First-principles data

Compound & Space group & Method & Interband ε2 (3 eV) & Interband ε2 (5 eV) \\
\hline
tetragonal Pd$_{5}$YS & P4/mmm & DFT-r2SCAN & 13 & 9.4 \\